HSE06 ΔSCF on r2SCAN+rVV10 geometries predicts that an F atom (bonded to 3 La of the surface; F-surface La 2.38 to 2.65 Å) of reacted hexafluorobutadiene (split into 3 × F (on La) and C4F3 (on La and O)) on clean (0001) surface of hexagonal La2O3 (adsorption density 0.83 nm⁻²) (remark: its lab check passed, but had no case like this; other products may be lower; a little less sure, as it converged slowly) has a BE(F 1s) relative to E_vac of the surface prior to adsorption (single-line experimental calibration) of 688.86 eV. r2SCAN+rVV10 predicts that HF/anatase-TiO2(001) (coverage 5.5 nm⁻², clean starting surface) (1.28 nm^2 surface supercell) (remark: a rebuilt layer, which a real surface needn't reach; the starting surface has a lower form) has a highest occupied state of the slab's upper half relative to the vacuum level of -7.38 eV and an E_LUMO − E_vac for the upper half of the slab of -4.70 eV. PBEsol gives randomly placed Mo atoms on Al sites in CuAl2 (space group I4/mcm) (11.9 per 100 lattice sites, or 18% of the Al sites) (remark: a cell changed shape, which a film might not allow) a root mean square deviation (RMSD) of atomic positions from the lattice sites of 0.22 Å and a peak principal strain w.r.t. the perfect crystal of equal volume, any cell, error up to 2 percentage points of 3.3 %. DD-RSH-CAM predicts that Co in an interstitial position in cubic yttrium oxide (space group Ia-3) (remark: a lower state may be missing; less sure for a partly filled d or f shell; a charge may not be stable; the host's gap may be too wide; this method missed its lab check) has a (0/+1) level relative to the valence band maximum of 6.57 eV, a donor ionization energy (0/+1) of 0.51 eV, an acceptor ionization energy (-1/0) of 6.64 eV and a (-1/0) level's depth below the conduction band minimum of 0.44 eV. HSE06 on r2SCAN geometries gives an O atom (bonded to 2 In; 3.64 Å from the defect) at an O vacancy with one H 2.5 Å away (charge -1; as H on metal; the missing O was bonded to 3 In; the metals nearest to the vacant site are In at 1.6 Å, In at 1.9 Å, In at 2.2 Å, Ga at 3.2 Å and In at 3.5 Å) in amorphous In-Ga oxide (In:Ga = 1:1) (remark: such values missed their lab check; a learned potential made the glass; metals trap two of the electrons, and in HSE06 such forms are almost never as stable as charge +1) a ¹⁷O NMR quadrupolar coupling parameter C_Q of 5.81 MHz. optB86b-vdW on r2SCAN geometries predicts that Sn diffusion via vacancies in hafnium carbide (space group Fm-3m) (occupying the C lattice site, associated with a missing C atom) (remark: not checked against measurements; activation energies built on it missed their lab check) has a migration energy for three-dimensional diffusion of 3.57 eV and a highest saddle-point energy for solute jumps, relative to the most stable solute–vacancy pair of 2.73 eV. B3LYP-D4/C-PCM gives the oxidative attack of HO2⁻ on the Si–Si bond of the SiH2(SiH3)–SiH3 cluster model of Si in water (1 extra explicit H2O, 1 M etchant, multistep oxidation) (remark: this method missed its lab check; with so few waters the barrier may be far off) a free energy difference at 25 °C between the two points that fix the ωB97M-V barrier (upper minus lower) of 43.4 kJ/mol. r2SCAN+rVV10 gives a surface Ta atom (bonded to H and 10 Ta; level with the adsorbate-free surface's top heavy atom; one of 2 alike) beside reacted C2H4 (split into C2H2 (on Ta) and 2 × H (on Ta)) on clean Ta(110) (adsorption density 0.81 nm⁻²) (remark: other products may be lower) an internuclear distance of the tantalum-hydrogen bond of 1.92 Å, a lower end of the Ta–Ta bond-length range of 2.76 Å and a longest Ta–Ta bond length of 3.28 Å. r2SCAN ΔSCF on r2SCAN+rVV10 geometries predicts that a surface Ti atom (bonded to 5 N, and to Br of the adsorbate; level with the adsorbate-free surface's top heavy atom; one of 4 alike) beside intact adsorbed TiBr4 on bare TiN (100) substrate (adsorption density 0.86 nm⁻²) (remark: its lab check passed, but had no case like this) has a Ti 2p3/2 core-level shift with respect to the substrate line of 0.13 eV, an initial-state component of the Ti 2p3/2 binding energy shift with respect to the substrate line of 0.18 eV and a final-state (screening) contribution to the Ti 2p3/2 binding energy shift from the substrate line of -0.05 eV. PBEsol ΔSCF on r2SCAN+rVV10 geometries gives a surface Si atom (bonded to H and 3 Si; 1.1 Å below the adsorbate-free surface's top heavy atom) beside reacted HBr (split into Br (on Si) and H (on Si)) on bare Si(111), with adatoms and rest atoms (2×2) (coverage 0.65 per nm²) (remark: its lab check passed, but had no case like this; the real surface's full reconstruction is left out; other products may be lower) a BE(Si 2p3/2) relative to E_vac of the surface prior to adsorption (single-line experimental calibration) of 104.37 eV and a Si 2p3/2 core-level shift with respect to the substrate line of 0.15 eV. CCSD(T)//ωB97X-D3(BJ) gives the vapor-phase ligand metathesis of RuH(O)F3 with SiH4 giving RuH2(O)F2 and SiH3F (remark: not checked against measurements; a species has a lower, rearranged form; its basis overbinds saddles with such heavy atoms, so the barrier is probably too low) an activation enthalpy ΔH‡ at 298 K for the singlet pathway from isolated reactants of 39.1 kJ/mol. RPBE on r2SCAN geometries gives the recoil ejection of F from the surface of Si0.5Ge0.5(100)-(2×1), with one H on each dimer atom, then modified (H replaced by F: 6.5 per nm²) (kick along the outward normal to the F atom, which has 1 F-Si bond to the surface and is outermost, 1.22 nm² cell at 0 K) (remark: not checked against measurements) an unrelaxed removal energy of neutral F (all atoms fixed) of 6.33 eV. DD-r2SCAN gives a pair made of As replacing Si and vanadium replacing Si in 4H-silicon carbide (at the h site of Si and the k site of Si, spin moment 1 μB in charge state +1 and 2 μB in charge state 0) (remark: such values missed their lab check) a PL FWHM (0 K, electron capture, initial charge +1) of 0.42 eV and a spectral width of the emission at T = 0 K (h⁺ capture, initial q = 0) of 0.42 eV. rev-vdW-DF2 gives an ordered monolayer of the aminosilane C8H21NSi (O-H* + R-SiMe2(NMe2) → O-SiMe2R* + HNMe2, R = butyl) on α-quartz SiO2(10-10) with 7.6 vicinal silanols per nm² (2.55 molecules/nm², 2 per cell) (remark: this kind of calculation missed its lab check; such tilts were far too large) a mean polar angle of the tail axes w.r.t. the surface normal of 20 degrees. rev-vdW-DF2 gives the Al(CH3)2 adsorbate on the Al termination of Al3Ti(110) with an existing N(CH3)2 adlayer (3.6 N(CH3)2 nm⁻²) (cell cross-section 1.4 nm^2) (remark: this method missed its lab check on clean surfaces; the layer rearranges into a higher form than its reference, and a lower one may exist; an adsorbed state may be short-lived) a formation energy w.r.t. Al(s) + CH4(g) + H2(g) of 0.91 eV and an adsorption energy difference from the bare surface (positive if weaker) of 0.45 eV. r2SCAN ΔSCF on HSE06 geometries predicts that an O atom (bonded to 2 Al at 1.76 to 1.78 Å with an angle of 127°; 4.8 Å from the defect's centre; 1.0 Å into the amorphous Al2O3 from the interface) at an O vacancy (charge 0; 1.0 Å into the amorphous Al2O3 from the interface) in a stack of amorphous Al2O3 film on a β-Ga2O3(-201) substrate (remark: atoms' shifts narrowly missed their lab check; one small model of the interface; the glass has partly ordered; includes this model's interface dipole) has a core-level O 1s binding-energy shift relative to the mean line inside the β-Ga2O3 without the defect of -0.12 eV. TASK gives an extra carbon atom in an interstitial position near the Al2O3/SiC(0001) boundary (4H polytype) (3.6 Å into the 4H-SiC from interface 2, the C face, (000-1), of 4H-SiC against Al2O3, bonded to 1 C + 3 Si at charge +2, bonded to 1 C + 3 Si at charge -2) (remark: one site in one model; shallow levels aren't counted; includes a wider rearrangement of the stack) a lowest-formation-energy charge state with the Fermi level at the valence band edge of 4H-SiC of 2 e and a thermodynamically stable charge state with the Fermi level at the 4H-SiC CBM of -2 e. r2SCAN predicts that F-43m 3C-SiC with 1.56% S occupancy of the Si site (7.6×10²⁰ cm⁻³) (ordered doping, neutral -43m-symmetry centers, lattice parameters constrained to undoped r2SCAN values, excluding spin-orbit coupling) (remark: not checked against measurements; another form is close in energy, and other methods may prefer it) has a doped-to-undoped band velocity ratio at the Fermi surface, corrected for supercell band folding of 0.94, an unfolded spectral weight at the Fermi level of 84 %, a S contribution to the band at the Fermi level of 11 % and a band weight on replaced host atom (undoped, at FS) of 1.1 %. HSE06 + one-dimensional multiphonon theory gives a pair made of La replacing Hf and Cu in an interstitial position in monoclinic hafnium oxide (space group P21/c) (total magnetic moment 0 μB for q = 0 and 1 μB for q = -1, metastable configuration at q = 0) (remark: one charge is never the lowest (negative U); from an extrapolated curve; near or past the s-wave limit, so it only shows fast capture; such values missed their lab check badly, and real capture can be far faster) an electron trapping cross-section at 450 K, direct multiphonon mechanism, trap charge 0 before capture of 9.8e-15 cm². r2SCAN predicts that an In atom (bonded to 5 O; 2.87 Å from the defect) at an O vacancy (charge 0; the missing O was bonded to 3 In and 1 Zn; nearest metals In at 2.1 Å, In at 2.1 Å, Zn at 2.6 Å, In at 2.9 Å and Zn at 3.7 Å) in amorphous In-Ga-Zn-O (In:Ga:Zn = 10:1:1) (remark: not checked against measurements; a learned potential made the glass; with the core hole its sign may differ) has an In 1s XPS binding energy shift (initial-state approximation) referenced to the mean of all In sites in the defect-free film of 0.05 eV and an initial-state indium 1s core-electron binding energy minus that of the same atom without the defect of -0.12 eV. r2SCAN gives Ga replacing Sn in inverse spinel zinc orthostannate (space group P4122) a number of singly occupied orbitals in the +1 charge state of 0.0, a number of singly occupied orbitals in the 0 charge state of 1, a number of singly occupied orbitals in the -1 charge state of 0.0 and a local magnetic moment on the Ga atom in charge state 0, within its PAW sphere of -0.01 μB. LAK on r2SCAN geometries predicts that an In atom (neighbours O at 2.08, 2.08, 2.09 and 2.41 Å; H at 1.71 Å; nearest metal Zn at 2.84 Å; 1.71 Å from the defect) at an O vacancy with one H 3.3 Å away (charge -1; as H on metal; the missing O was bonded to 2 In and 2 Zn; the metals nearest to the vacant site are In at 1.6 Å, Zn at 1.8 Å, Zn at 2.0 Å, Zn at 2.3 Å and Zn at 3.6 Å) in amorphous In-Ga-Zn-O (In:Ga:Zn = 5:1:6) (remark: such values missed their lab check, which had only other elements; a learned potential made the glass; it may ionize in a larger cell; metals trap two of the electrons, and in HSE06 such forms are almost never as stable as charge +1; the sign means little, as η is near 1) has a ¹¹⁵In NQCC (C_Q) of -243 MHz and a quadrupolar asymmetry parameter η_Q of 0.93. PBEsol ΔSCF on r2SCAN geometries gives F on O's site next to La on Al's site in alpha-Al2O3 (space group R-3c) (charge -1, atom: Al with 1 F at 1.81 Å and 5 O at 1.86 to 2.04 Å, 1.8 Å from the defect) (remark: such values missed their lab check, which had only other elements) an Al 2p core-electron binding energy shift (ΔCEBE) relative to the pristine lattice of -0.73 eV. r2SCAN gives the H interstitial near the interfaces of a Hf0.5Zr0.5O2/SiO2/Si(001) gate stack (0.6 Å into amorphous SiO2 from interface 2, the first SiO2/Hf0.5Zr0.5O2 interface, bonded to 1 O at charge +1 and to 1 Hf at charge -1) (remark: one site in one model; its depth differs with its charge; the same calculation in HSE06 missed its lab check) a Fermi energy relative to the Si VBM at which charge states +1 and -1 are equally stable of 0.15 eV.